Compound	Space group	Theory	Effective mass of electrons [m_0]
Mg2CdZn3S6	P3m1	optB86b-vdW	0.19